Computed values

compound; space group; system; experimental value; theory; remark; E_surf [J m-2]
InAl4N5; I-4; (100) surface, 3.5 Å film; -; PBEsol; -; 3.26
tetragonal AuCu4(110) surface; I4/mmm; 7.7 Å film; Cu0.8Au0.2 (alloy): mean surface energy 1.16 J/m² (1123 K); LDA; doubtful: it includes the strain energy of another functional's geometry; 1.78
hexagonal C8La(10-10) surface; P6/mmm; 8.6 Å film; -; HSEsol; doubtful: it includes the strain energy of another functional's geometry; 2.57
cubic Ir3Rh(111) surface; Pm-3m; 4.4 Å film; -; MS1; doubtful: it includes the strain energy of another functional's geometry; 2.61
tetragonal Ir4Nb5Rh(101) surface; P4/mmm; 8.4 Å film; -; HSE06; doubtful: it includes the strain energy of another functional's geometry; 2.91
cubic MgRhSb(110) surface; F-43m; 6.6 Å film; -; PET-OMat-S (machine-learned potential); -; 0.89
monoclinic MoTa5(100) surface; C2/m; 9.8 Å film; -; PET-OMat-S (machine-learned potential); -; 2.57
cubic CuMgP(110) surface; F-43m; 10.2 Å film; -; PET-OMat-S (machine-learned potential); -; 0.73